Computed values

Task: estimate the r2SCAN result for a neutral Y-on-Hg antisite in Y3Hf3CoHg2 (space group #38) (supercell size: 27 atoms).
Answer: near-Fermi-level density of states (DOS, window half-width ≈ 0.4 eV) 1.014 states/eV per atom

Q: What does PBEsol give for Cd3HgZnTe5 (space group #1)?
A: The orientationally averaged effective hole mass (harmonic average) is 0.095 m_e and the mixing enthalpy with respect to Cm Cd4ZnTe5 and Cm Hg4ZnTe5 is 2.040 meV per atom.

Task: estimate the PBE result for the (110) facet of Ti2ZnSn (space group #47) (film thickness 9.5 Å).
Answer: surface formation energy 1.29 J/m^2

Q: What does LDA give for BiSbS3 (space group Cm)?
A: The m_e* is 0.20 m_e.

Q: What does PBE give for the (001) facet of 3C-elemental silver (film thickness 6.1 Å)?
A: The near-Fermi-level density of states (DOS, window half-width ≈ 0.2 eV) is 0.284 states/eV per atom.

Task: estimate the HSE06 result for OsRuAl4 (space group C2/m).
Answer: calculated energy band gap 0.78 eV

Q: What does RPBE give for the (110) facet of SrZn2Ag (space group #123) (film thickness 7.3 Å)?
A: The workfunction is 2.91 eV.

Task: estimate the MS2 result for a substitutional Pb impurity at the Li site in LiB4Ge (space group #47) (sublattice concentration 1/4).
Answer: near-Fermi-level density of states (DOS, window half-width ≈ 0.4 eV) 0.246 states/eV per atom

Task: estimate the PBEsol result for a substitutional Se impurity at the Br site in cubic cesium tin(IV) bromide (16.7% Se substitution).
Answer: total spin magnetic moment of the cell 1 μB and maximum local spin moment 0.472 μB

Task: estimate the GW (G0W0@PBE) result for Sc2InGaN4 (space group #25).
Answer: calculated energy band gap 2.71 eV

Task: estimate the PBE+D3(BJ) result for neutral interstitial F in PI3 (phosphorus(III) iodide) (space group #148) (supercell size: 32 atoms).
Answer: largest displacement of a host atom 1.058 Å

Task: estimate the PBEsol result for a substitutional In impurity at the Ge site in SnGeSi2O8 (space group #65) (sublattice concentration 1/4).
Answer: cell parameter a 6.199 Å, lattice parameter b 6.367 Å, unit-cell edge length c 5.791 Å, avg. dopant–NN distance (6 neighbors) 2.083 Å and ΔV/V (per-atom volumes) 2.603 %

Q: What does PBEsol give for a neutral Rh-on-Pt antisite in RhPtO4 (space group #65) (supercell size: 24 atoms)?
A: The mean outward relaxation of the nearest neighbours around the defect is -0.010 Å and the largest displacement of a host atom is 0.018 Å.

Q: What does MACE-MPA-0 (machine-learned potential) give for YSc2In2N5 (space group Imm2)?
A: The isotropic shear modulus μ (Hill approximation) is 104.1 GPa, the isotropic Young's modulus in the Voigt–Reuss–Hill (VRH) scheme is 257.2 GPa, the largest normal-mode wavenumber at the simulation cell's Brillouin-zone center is 557.9 cm⁻¹, the mixing enthalpy with respect to Immm Sc3In2N5 and Immm Y3In2N5 is 13.82 meV per atom, the Poisson's ratio (Voigt–Reuss–Hill average) is 0.235 and the polycrystalline longitudinal sound velocity is 6.953 km/s.

Task: estimate the PBEsol result for GaAlPAs (space group #8) (remark: doubtful).
Answer: mean high-frequency relative permittivity 10.40 and orientationally averaged refractive index in the long-wavelength limit 3.224

Task: estimate the PET-OMAD-S (machine-learned potential) result for L12 Pd3Au.
Answer: volume 15.1 A^3/atom